Simulation summary

When α-Pd3Nb is calculated with r2SCAN+rVV10, for the best-conducting or the mean polarisation, the photon energy at which the imaginary part of the interband dielectric function reaches 1 (highest-conductivity polarization or polarization average) is 0.32 eV and the energy of the first plasmon for the polarisation of highest conductivity or averaged over polarisations is 9.14 eV.
We ran r2SCAN+rVV10 on SnBrCl (#62) and found that its computed bandgap is 3.06 eV.